DFT results

| crystal | space group | method | result |
|---|---|---|---|
| rhombohedral BaPd2Sn | R-3m, No. 166 | AM05 | density of states within about 0.2 eV of the Fermi level 0.602 states/eV per atom; mean Fermi velocity 5.914 10⁵ m/s; shear modulus (Hill average) 24.59 GPa; Young's modulus (Hill average) 64.73 GPa; elastic constant C11 128.7 GPa; elastic constant C12 60.53 GPa |
| MgCd5Ir4Ag2 | I4/mmm | r2SCAN | density 12.86 g/cm³; mean distance to the nearest neighbour 2.781 Å; lattice constant a 4.591 Å; lattice constant c 19.25 Å; mean distance from Mg to its 14 nearest neighbours 2.942 Å; mean distance from Cd to its 14 nearest neighbours 2.995 Å |